Simulation summary

Within RPBE//r²SCAN+rVV10, the etch step (*Si)3Si• + CHF3(g) → (*Si)3SiF + CHF2(g) (the dangling bond taking F from CHF3) on Si(111) covered by 1 ML F (one per top Si atom) (1.15 nm² surface cell) (remark: not checked against measurements) is found to have an initial-state adsorption energy E_ads (negative values indicate binding) of 0.11 eV, an overall reaction energy, separated reactants to separated products of -0.19 eV, an E(adsorbed products) − E(separated reactants) of -0.13 eV and an E_des of the gaseous product of -0.07 eV.